Simulation summary

HSE06-D3(BJ)//r2SCAN+rVV10 predicts that the reaction O-H* + Ru(cymene)(chd) → O-Ru(chd)(cymene·H)* (Ru(cymene)(chd) = (1,3-cyclohexadiene)(p-cymene)ruthenium) at a full inhibitor layer of acetic acid (bound by AcOH + OH* → C2H3O2* + H2O; 3.4 per nm²), less one molecule per cell, on amorphous SiO2 with 4.1 OH per nm² (1.45 nm² cell) (remark: not checked against measurements; an unconfirmed saddle; one patch of a glass that a learned potential made; the slab has a lower form) has a transition-state energy (relative to the separated reactants) of 1.34 eV, an activation barrier (from the adsorbed state) of 2.33 eV and a shift of the transition-state energy by the inhibitor (inhibited less uninhibited surface, each at its best site) of 0.98 eV.
optB88-vdW//r2SCAN+rVV10 gives the reaction [C5H7O2]* + Hf(MeCp)2Me(OMe) → Me* + [C5H7O2]Hf(MeCp)2(OMe) (Hf(MeCp)2Me(OMe) = methoxo(methyl)bis(methylcyclopentadienyl)hafnium) at a full inhibitor layer of acetylacetone (enol) (bound by Hacac + NH2* → C5H7O2* + NH3; 3.4 per nm²) on amorphous Si$_3$N$_4$ with 4.3 NH$_2$ and 4.3 NH per 100 Å² of surface (1.16 nm² surface unit cell) (remark: not checked against measurements; from a constrained structure, not a true saddle; its edge-sharing tetrahedra may be unusually reactive; one patch of a glass that a learned potential made; the slab has a lower form) a transition-state energy (relative to the separated reactants) of 4.91 eV and an activation barrier (from the adsorbed state) of 5.92 eV.
optB88-vdW//r2SCAN+rVV10 predicts that the reaction [C4H7O]* + HfI4 → I* + [C4H7O]HfI3* at a full inhibitor layer of butanal (bound by butanal → C4H7O* + ½ H2; 3.8 per nm²) on bare Ru(0001) surface (1.57 nm² surface unit cell) (remark: not checked against measurements; from a constrained structure, not a true saddle; the top may be a constrained point on the way into the layer) has a transition-state energy (relative to the separated reactants) of -0.41 eV.
r2SCAN+rVV10 predicts that the reaction Hf(OtBu)4 → Hf(OtBu)3* + OtBu* (Hf(OtBu)4 = tetrakis(tert-butoxo)hafnium) at a full inhibitor layer of butanal (bound by butanal → C4H7O* + ½ H2; 4.0 per nm²) on bare W(110) surface (1.48 nm² surface unit cell) (remark: not checked against measurements; from a constrained structure, not a true saddle) has a transition-state energy (relative to the separated reactants) of 4.69 eV, an activation barrier (from the adsorbed state) of 5.47 eV and a shift of the transition-state energy by the inhibitor (inhibited less uninhibited surface, each at its best site) of 7.60 eV.